[rev-vdW-DF2] Cu2Ag in I4/mmm, (101) face, 10.6 Å film: mean density of states in a window of roughly ±0.2 eV centred on E_F = 0.298 states/eV per atom
[DFT (PBEsol)] PtIrSc2 in P4/mmm, (110) face, 4.5 Å film (remark: doubtful): mean density of states in a window of roughly ±0.2 eV centred on E_F = 0.665 states/eV per atom
[r²SCAN+rVV10] plumboselite (Pb3SeO5) in Cmc21, sheet, 1 layer: energy of cleavage = 0.64 J m-2
[BLYP] NiHf6Se2 in P-62m: mean density of states in a window of roughly ±0.2 eV centred on E_F = 0.567 states/eV per atom
[SevenNet-0 (machine-learned potential)] NbTaSr3O8 in R3m: maximum zone-centre phonon frequency ω_max of the modelled cell = 864.9 cm^-1
[r²SCAN+SOC] NbRu2RhAl2 in P4mm, (110) surface, 6.5 Å film: work function = 4.68 eV
[DFT (PBEsol)] beta-lutetium pyrosilicate, Cr on the Si site, 1 in 6 (remark: doubtful: two programs disagree under PBEsol): maximum atom-resolved spin moment = 1.536 μ_B
[hybrid DFT (HSE06)] MnFe3 in P63/mmc, (0001) surface, 3.9 Å film: theoretical band-gap energy = 0.00 eV
[DFT (LDA)] MoSi in P4/nmm, neutral B interstitial, 32-atom cell, Mo-rich (remark: doubtful: it includes the strain energy of another functional's geometry): ΔE_f = 0.85 eV
[optB88-vdW] Pd4La2As3P in P-4m2, neutral vacant Pd site (site 3 of 3), 40-atom cell: mean density of states in a window of roughly ±0.4 eV centred on E_F = 0.404 states/eV per atom
[DFT (r2SCAN)] Zn3Cu2Sc2 in C2/m, (100) face, 8.3 Å film: theoretical band-gap energy = 0.00 eV
[DFT (PBEsol)] La4GeSb, (001)-oriented slab, about 9 Å thick (on the ordered crystal's own axes): lattice parameter a = 6.475 Å, lattice parameter b = 6.601 Å, average nearest-neighbor distance ⟨d_NN⟩ = 3.083 Å, thickness excluding van der Waals radii = 6.935 Å
[DFT (r2SCAN)] NaSr3TaO6 in R-3c, neutral Sr vacancy, 44-atom cell: theoretical largest spacing between adjacent energy levels near the Fermi level = 3.975 eV, theoretical occupied-unoccupied gap = 0.047 eV
[r²SCAN+D3(BJ)-ATM] GaPtSi in P4/nmm, neutral Ga-on-Si antisite defect, 24-atom cell: mean density of states in a window of roughly ±0.4 eV centred on E_F = 0.330 states/eV per atom
[hybrid DFT (HSE06)] AgPt3 in R-3m, (11-20) face, 8.3 Å film: theoretical band-gap energy = 0.00 eV
[DFT (r2SCAN)] La4BBrCl4 in C2/m, (010) face, 8.2 Å film: mean density of states in a window of roughly ±0.2 eV centred on E_F = 0.626 states/eV per atom
[HSE12s] GaCo2Sc3 in P4/mmm, Mn on the Co site, 1 in 8 (remark: doubtful): net spin magnetic moment per cell = 9.582 μ_B
[hybrid DFT (HSE06)] L12-ordered Pt3Co: mean density of states in a window of roughly ±0.4 eV centred on E_F = 0.521 states/eV per atom, DOS spin polarization near E_F = 0.89 %, maximum atom-resolved spin moment = 2.458 μ_B; vs experiment: ordered moment = 1.64 μB (Cu3Au type, for Co, atomically ordered)
[HISS] Al5N4P in I-4m2: mean density of states in a window of roughly ±0.4 eV centred on E_F = 0.010 states/eV per atom
[hybrid DFT (HSE06)] TiLiCsF6 in P312, (11-20) face, 5.3 Å film: surface energy σ = 0.18 J m-2
[DFT (r2SCAN)] Y4SbAsSe2 in P2/m: mean density of states in a window of roughly ±0.4 eV centred on E_F = 0.356 states/eV per atom
[DFT (r2SCAN)] HfY2O5 in Cmcm, (001) face, 16.1 Å film: CBM depth below vacuum = 0.93 eV
[DFT (r2SCAN)] RhRu3Y4 in P4/mmm, Ag on the Ru site (site 2 of 3), 1 in 12: mean density of states in a window of roughly ±0.4 eV centred on E_F = 0.568 states/eV per atom
[hybrid DFT (HSE06)] Rh3HfB in Pm-3m, neutral vacant Rh site, 35-atom cell: theoretical occupied-unoccupied gap = 0.000 eV
[DFT (PBEsol)] SnVBaF6 in P1, neutral interstitial Sn, 27-atom cell, from the pure elements: ΔE_f = 2.96 eV
[HSE06+D3(BJ)] Ti3Se2 in I4/mmm: mean density of states in a window of roughly ±0.2 eV centred on E_F = 0.295 states/eV per atom
[hybrid DFT (HSE06)] AlCuCoIr in F-43m: theoretical band-gap energy = 0.00 eV
[SOGGA] TaWMo2N4 in C2: mean density of states in a window of roughly ±0.4 eV centred on E_F = 0.512 states/eV per atom
[DFT (r2SCAN)] Ga2ZnSiAs4 in I-42m: elastic modulus C33 = 117.7 GPa, elastic modulus C44 = 62.03 GPa, isotropic Poisson ratio (VRH) = 0.234, speed of sound (longitudinal, polycrystalline) = 5.266 km s⁻¹, shear sound speed (polycrystalline) = 3.104 km s⁻¹, Debye temperature derived from elastic moduli = 364.9 K
[DFT (LDA)] MgAlB4 in P6/mmm, Sn substituting for Al, 1 in 4 (remark: doubtful: it includes the strain energy of another functional's geometry): substitution energy E_sub = 3.53 eV
[DFT (PBEsol)] AuCuCs2Br6 in I4/mmm: volume per atom = 31.2 Å3/atom
[DFT (r2SCAN)] Ta2Mo3 in P4/mmm, (101) surface, 12.5 Å film: surface energy σ = 3.51 J m-2